Calculated properties

formula & space group & system & theory & remark & V/N [A^3/atom] \\
\hline
MnFe3 & Cmmm & - & DFT (PBE) & doubtful & 10.4 \\
Pt3Ta2Se8 & Pbam & -1% biaxial strain in the (001) plane & DFT (PBEsol) & - & 21.9 \\